crystal & space group & system & experiment & functional & remark & result \\
\hline
GaInSe₂ & - & atomically thin sheet & - & DFT-PBEsol & doubtful & ionization potential (IP) 5.31 eV \\
Si3C2Sn & P3m1 & - & - & SevenNet-0 (machine-learned potential) & - & formation energy 0.55 eV atom⁻¹ \\
ilmenite-type LiAsO₃ & - & tin replacing arsenic, 1 in every 8 substituted & - & DFT-PBEsol & - & total spin moment m_s of the cell 1 Bohr magnetons; maximum site-projected spin moment 0.091 Bohr magnetons \\
Mo₃WSe₈ & #187 & neutral selenium vacancy defect (site 1 of 4), 36-atom cell, μ_i = μ_i(pure element) & - & PBE+D3(BJ) & - & energy of formation 3.16 eV \\
Ni₂GeSi & #4 & - & - & DFT-PBEsol & - & average DOS within approximately ±0.2 eV of the Fermi level 0.360 states/eV per atom \\
zircon-type HfSiO₄ & - & (110) surface, 7.0 Å thin film & - & DFT (LDA) & - & electron affinity χ 4.10 eV \\
Sc3C2F & P-3m1 & neutral Sc vacancy (6-fold site), 24-atom cell & - & DFT (LDA) & doubtful: the moment doesn't fit the electron count, so bands are partly filled on this k-mesh & calculated maximum bandgap in the neighbourhood of the Fermi energy 0.417 eV; calculated gap between the highest occupied and lowest unoccupied levels 0.000 eV \\
FePdSi4 & R-3m & (11-20) surface, 7.5 Å film & - & DFT-PBEsol & - & surface energy γ 1.62 J/m² \\
GaInS₂ & #164 & atomically thin sheet, 1 ML & - & PBE0@PBE & - & calculated band gap 3.56 eV \\
AlGaP₂ & #160 & - & - & PBE+D3 & doubtful: it includes the strain energy of another functional's geometry & formation energy -0.61 eV atom⁻¹ \\
NiCoMn₂ & #123 & (110) surface, 4.0 Å thin film & - & PW91 & - & average DOS within approximately ±0.2 eV of the Fermi level 1.168 states/eV per atom; spin polarisation in the vicinity of the Fermi level 24.54 %; maximum site-projected spin moment 3.467 Bohr magnetons \\
HfTiCN & #160 & (11-20) surface, 6.3 Å thin film & - & DFT-PBEsol & - & mean nearest-neighbor separation 2.029 Å; extent of the slab's atomic coordinates along the surface normal 4.698 Å; minimum interatomic distance 1.970 Å \\
SnSi₅C₆ & #156 & nitrogen replacing carbon (site 6 of 6), N doping level: 16.7% & - & DFT-HSE06 & doubtful: the moment doesn't fit the electron count, so bands are partly filled on this k-mesh & calculated maximum bandgap in the neighbourhood of the Fermi energy 0.996 eV; calculated gap between the highest occupied and lowest unoccupied levels 0.000 eV; total spin moment m_s of the cell 0.889 Bohr magnetons; maximum site-projected spin moment 0.195 Bohr magnetons \\
Zn₂MgSe₃ & #156 & neutral zinc-on-magnesium antisite, 24-atom cell, μ_i = μ_i(pure element) & - & MACE-MPA-0+D3(BJ) (machine-learned potential) & - & energy of formation 1.08 eV \\
Ga₂La & #191 & - & - & DFT-PBE & - & average DOS within approximately ±0.2 eV of the Fermi level 0.547 states/eV per atom; avg. Fermi velocity v_F 4.555 10⁵ m/s \\
GaAs & - & - & bulk modulus = 75 GPa (cubic) & PET-OMAD-S (machine-learned potential) & - & bulk modulus K 64 GPa \\